DFT results

ZnGa₈Al₂ (space group P4/mmm), neutral Ga vacancy (site 2 of 3), 33-atom supercell, referenced to the pure elements by hybrid DFT (HSE06) (remark: doubtful: it includes the strain energy of another functional's geometry) => E_form 0.1 eV
LaCo2GeN (space group Cmcm) by DFT (r2SCAN) => speed of sound (longitudinal, polycrystalline) 5.432 km s⁻¹, aggregate shear-wave velocity VS 2.985 km s⁻¹, Debye temperature ΘD from the average sound velocity 405.5 K
Pd13Ni2 (space group P-1), (100) surface, 9.3 Å film by v2-sregTM => density of states within about 0.2 eV of the Fermi energy 1.275 states/eV per atom, spin polarisation in the vicinity of the Fermi level -44.98 %, largest on-site spin moment 1.152 μB
K₂Li₄LuScSb₄ (space group C2/m) by DFT (PBEsol) => speed of sound (longitudinal, polycrystalline) 3.592 km s⁻¹, aggregate shear-wave velocity VS 2.193 km s⁻¹, Debye temperature ΘD from the average sound velocity 244.7 K